Computed values

rock-salt lead monosulfide, (001) surface, 14.6 Å slab; LDA; CBM depth below vacuum 3.86 eV; vs observed: PbS (Fm-3m): electron affinity = 4.6 eV (300 K)
anatase titanium(IV) oxide [I4_1/amd, tetragonal], (110) surface, 5.4 Å slab; PBE+U (remark: doubtful: it includes the strain energy of another functional's geometry); surface energy σ 1.12 J/m2; vs observed: TiO2 (anatase, I41/amd): mean surface energy = 0.74 J/m² (anhydrous surface)